DFT (PBEsol) gives Fe$_{3}$Al$_{2}$Si$_{3}$ (iron aluminum silicide) [P-1, #2] a ΔH$_{f}$ of -0.6 eV atom⁻¹.
AM05 gives the (10-10) intermetallic Mg$_{4}$Pd$_{2}$Ag$_{3}$ surface [P-3m1, #164] (11.7 Å thick film) a workfunction of 3.6 eV.
r²SCAN+SOC gives intermetallic TaMo$_{6}$ [R-3, #148] (remark: doubtful: it includes the strain energy of another functional's geometry) a ΔH$_{f}$ of -0.1 eV atom⁻¹.
r2SCAN meta-GGA predicts that MgY4Te5 [I4/m] has a lattice parameter a of 9.720 Å, a unit-cell parameter c of 6.100 Å, a crystallographic density D$_{x}$ of 5.866 g/cm³, an avg. NN distance r$_{NN}$ of 2.986 Å and a minimum interatomic distance of 2.912 Å.
DFT (PBEsol) predicts that a neutral O interstitial (O$_{i}$) in manganese tungsten oxide [Cmcm, #63] (36-atom supercell) (remark: not the ground state; doubtful) has a theoretical largest energy gap near the Fermi level of 0.244 eV.
PET-OMAD-S (machine-learned potential) gives Sn$_{3}$Sb$_{2}$As [I4/mmm, #139] (remark: without LO-TO splitting) an ω$_{max}$(Γ) of 139 cm-1.
r2SCAN meta-GGA predicts that Mn substituting for Ni (Mn$_{Ni}$) in intermetallic PtNiCuAl [Pmmm, #47] (1-in-8 replacement) has a mean density of states in a window of roughly ±0.4 eV centred on E$_{F}$ of 0.317 states/eV per atom, a DOS spin polarization near E$_{F}$ of -13.88 %, a total magnetization of the cell of 4.201 μ_B and a maximum local spin moment of 3.898 μ_B.
SG4 predicts that Hf substituting for Zr (Hf$_{Zr}$) in zirconium monotelluride [P-6m2, #187] (1-in-18 replacement) has a mean density of states in a window of roughly ±0.4 eV centred on E$_{F}$ of 0.270 states/eV per atom.
PET-OMAD-S (machine-learned potential) predicts that intermetallic La$_{2}$AgCu [P4/mmm, #123] has a cell volume per atom of 25 Å3/atom.
HISS+SOC gives a neutral Se-on-Te antisite (Se$_{Te}$) (site 4 of 6) in a sheet of Bi$_{5}$SbSe$_{3}$Te$_{6}$ (30-atom supercell) a theoretical largest energy gap near the Fermi level of 0.528 eV and a theoretical energy of the lowest unoccupied state relative to the highest occupied state of 0.528 eV.
DFT-LDA predicts that Se substituting for Te (Se$_{Te}$) (3-fold site) in indium sesquitelluride [Cm, #8] (1-in-21 replacement) (remark: doubtful: it includes the strain energy of another functional's geometry) has a substitution energy of -0.3 eV.
r²SCAN+D3(BJ) predicts that Sb substituting for vanadium (Sb$_{V}$) in 1T-vanadium(IV) selenide (1-in-9 replacement) has a mean density of states in a window of roughly ±0.4 eV centred on E$_{F}$ of 0.446 states/eV per atom, a DOS spin polarization near E$_{F}$ of 65.27 %, a total magnetization of the cell of 9.339 μ_B and a maximum local spin moment of 1.544 μ_B.